DFT results

crystal	space group	expt.	theory	shear modulus [GPa]	Young's modulus [GPa]
Na<sub>2</sub>Ti<sub>2</sub>NbTe<sub>5</sub>	#25	-	DFT (r2SCAN)	29	71
Be19B2C9	P63mc	-	DFT (PBEsol)	227	497
TaMn<sub>2</sub> Laves phase	-	-	DFT (r2SCAN)	115	261
Sc<sub>2</sub>I<sub>2</sub>Br	#12	-	r²SCAN+D4	10	24
LiIn<sub>4</sub>GeBi<sub>3</sub>	#215	-	r²SCAN+rVV10	20	52
Ti<sub>4</sub>Mn<sub>5</sub>FeSi<sub>2</sub>	#10	-	DFT (r2SCAN)	103	244
Ta<sub>3</sub>CoB<sub>3</sub>	#63	-	DFT (r2SCAN)	215	513
Cs<sub>2</sub>BaI<sub>4</sub>	#122	-	DFT (r2SCAN)	3	9
RbAgNiF<sub>6</sub>	#216	-	r²SCAN+U	42	108
Ni<sub>5</sub>AlP	#123	-	DFT (r2SCAN)	104	267
PbCdO<sub>2</sub>(OH)<sub>2</sub>	#14	-	r²SCAN+rVV10	48	128
V4Mn3Ga	Im-3m	-	DFT (r2SCAN)	80	190
Ti<sub>2</sub>VFe<sub>3</sub>Ge<sub>3</sub>	#62	-	DFT (r2SCAN)	66	170
Sr<sub>3</sub>Sn	#221	-	DFT (r2SCAN)	23	52
Mo<sub>2</sub>MnRu<sub>3</sub>Al<sub>2</sub>	#224	-	DFT (r2SCAN)	99	259
Ba2YMoO6	Fm-3m	-	DFT (r2SCAN)	71	184
CeCoC	#14	-	DFT (r2SCAN)	39	105
VI<sub>3</sub> (vanadium triiodide)	#193	-	r²SCAN+U+rVV10	7	18
Ho<sub>2</sub>Ir<sub>6</sub>B	#225	-	DFT (r2SCAN)	126	324
HgCl (mercurous chloride)	#139	shear modulus = 6.88 GPa (tetragonal, 298 K, Hill average of single-crystal constants, Brillouin scattering elastic constants)	DFT (r2SCAN)	6.9	18.6
KGa<sub>3</sub>Te<sub>8</sub>Cl<sub>12</sub>	#155	-	r²SCAN+rVV10	3	10
garnet-type Mn<sub>3</sub>Cr<sub>2</sub>Ge<sub>3</sub>O<sub>12</sub>	-	-	r²SCAN+U	68	177
Co7Ge	Cmcm	-	DFT (r2SCAN)	51	141
alpha-molybdenum disilicide	#139	shear modulus = 162.9 GPa (tetragonal, 298 K, about 95% dense, 5.966 g/cc), Young's modulus = 407 GPa (ceramic, 5% porosity)	DFT (PBEsol)	190.5	444